Simulation summary

DFT (r2SCAN) run on LiMnO₂ in I4₁/a finished: largest altermagnetic splitting = 0.38 eV, mean altermagnetic splitting = 0.129 eV, lead of the best altermagnetic order over the best other = 7.2 meV per magnetic atom
r²SCAN+U run on MnTiO₂F₂ in I4₁md finished: largest altermagnetic splitting = 0.34 eV, mean altermagnetic splitting = 0.076 eV, lead of the best altermagnetic order over the best other = 1.2 meV per magnetic atom